DFT results

With one-shot HSE06 on r2SCAN+rVV10 orbitals and geometries, we obtain for a free-standing Hf$_{0.5}$Zr$_{0.5}$O$_{2}$ slab (parent phase: monoclinic P21/c, orientation: ($\bar{1}$11), cation layers: 6) (Hf and Zr in alternate planes, bare, doped with 1 Sr for Hf and 1 O vacancy per 44 Å² cell, dopants in the middle layers) (remark: not checked against measurements) a dopant solution energy (rocksalt SrO consumed, monoclinic HfO$_{2}$ formed) of 1.555 eV per Sr. With LDA on r2SCAN+rVV10 geometries, we obtain for a free-standing (101) film of 6 cation layers cut from tetragonal (P42/nmc) ZrO2 (indexed on a 3.6 × 3.6 × 5.2 Å cell, bare, doped with 1 Sr for Zr and 1 O vacancy per 45 Å² cell, dopants in the middle layers) (remark: not checked against measurements; the doped film is only metastable) a dopant solution energy (rocksalt SrO consumed, monoclinic ZrO$_{2}$ formed) of 0.223 eV per Sr and an absolute difference in vacuum-level step between the doped and undoped films of 0.14 eV.